Simulation summary

Calculations on the reaction SiH3OCH(CH3)2* → CH3CH(CH3)O* + SiH3* on Si-terminated C49-TiSi2(021) (axes a < c < b) with harmonic transition-state theory on optB88-vdW//rev-vdW-DF2 (remark: the same calculation in rev-vdW-DF2 missed its lab check on barriers; DFT didn't follow the whole path) yield a log10 of the forward rate constant in s⁻¹ (200 °C) of 4.0, a log10 of the forward rate constant in s⁻¹ (300 °C) of 5.4, a log10 of the forward rate constant in s⁻¹ (400 °C) of 6.5, a log10 of the backward rate constant in s⁻¹ (300 °C, per site at unit coverages) of -5.2 and a log10 of the reaction probability per collision from the gas (300 °C) of -6.4.
Calculations on a parallel bilayer of MgCl2 on H-MoTe2 in AbA AbC stacking (stacking listed bottom to top, anions in uppercase, layers strained to a common in-plane lattice constant) with optB86b-vdW (remark: not checked against measurements) yield an electrostatic potential step (vacuum above minus below) of 108.0 mV.
Calculations on the asymmetric 48.9° grain boundary (1 -4 0)/(-10 -2 7) (Σ51) in L12 Al3Lu with PBEsol + Landauer transport (remark: the same calculation in r2SCAN missed its lab check on pure metals' clean boundaries; a form of nearly equal energy has another resistance) yield a specific resistance of 1.88 fΩ m², a mean electron reflection probability (incident from the (1 -4 0) grain) of 53.7 %, a mean electron reflection probability (incident from the (-10 -2 7) grain) of 52.6 % and a Landauer conductance per area of 0.2832 ×10¹⁵ S/m².
Calculations on BH2* → BH* + H* on Ru(0001) with r2SCAN+rVV10//rev-vdW-DF2 (remark: not checked against measurements) yield a reaction energy (each species adsorbed separately) of -0.01 eV.
Calculations on an O atom (neighbours Ga at 1.86 Å (which has 3 O), Ga at 1.93 Å (5 O), Ga at 1.95 Å (6 O); 2.8 Å from the defect) at an O vacancy holding one H (charge 0; as H on metal; the missing O was bonded to 3 Ga; nearest metals Ga at 1.7 Å, Ga at 1.8 Å, Ga at 1.9 Å, Ga at 3.3 Å and Ga at 3.3 Å) in amorphous Ga2O3 with r2SCAN (remark: a learned potential made the glass; this form is never the stable one in HSE06) yield a net s spin on the atom (in its PAW sphere) of 0.008 electrons and a net p spin on the atom (in its PAW sphere) of 0.071 electrons.
With r2SCAN, we obtain for wurtzite AlN with Sc on 41.7% of the cation sites, with the dopants filling adjacent basal planes in turn (stress-free, Al28Sc20N48 cell, uniform polarization reversal through the layered hexagonal structure) a spontaneous polarization (half the charge switched along c) of 115.2 μC/cm².
Calculations on the gas-phase dissociative electron attachment e⁻ + BMe2(NCO) → BMe(NCO) + CH3⁻ with CCSD(T)//ωB97X-D3(BJ) (remark: not checked against measurements) yield a thermochemical threshold energy at 0 K of 4.32 eV.
Calculations on an S vacancy with added 2 F near the interface of amorphous SiO2 on monolayer MoS2 (d = 1.5 Å from interface 1 into ML MoS2) with HSE06+D3(BJ) (remark: one site in one model; the defect moves or rebonds away from this site) yield a net spin moment (charge state -1) of 1 μB and a largest Hirshfeld spin of one atom, on Mo (charge state -1) of 0.79 μB.